Simulation summary

PET-OMAD-S (machine-learned potential) gives TaNb3As4 [C2] a volume per atom of 17.2 Å³/atom.